r2SCAN gives the Zr2NiP2 (10-10) surface (space group P63/mmc) (NSP calculation) a surface energy per unit area of 1.89 J/m².

r2SCAN+rVV10 gives CsKIn2F6 (space group Pc) a volume of 19.2 A^3/atom.

TDDFT on the F centre (PBE0, in an embedded cluster) gives MgO an average TD-DFT excitation energy of the F-center absorption band of 5.43 eV, a TDDFT transition energy of the lowest F-center sub-band of 5.43 eV and a F-center band splitting (TDDFT) of 0.00 eV.

r2SCAN+U predicts that YNi3Ga9 (space group R32) has a crystallographic density D_x of 7.25 g cm⁻³ and a D(E_F) of 0.18 per eV per atom.

r2SCAN+rVV10 predicts that CoRhAl2 (space group Fm-3m) has a heat of formation of -0.82 eV/atom.

r2SCAN+rVV10 gives the Ba6RuSn2 (111) surface (space group Fm-3m) a vacuum work function of 2.65 eV.

r2SCAN+rVV10 predicts that KPdVO4 (space group P4/n) has a volume of 16.7 A^3/atom.

rev-vdW-DF2 gives Pm4C2O (space group R-3m) a barrier height for layer gliding of 2.10 meV/Å^2 and a barrier height for layer gliding (at the higher-barrier gap where there are two) of 2.10 meV/Å^2.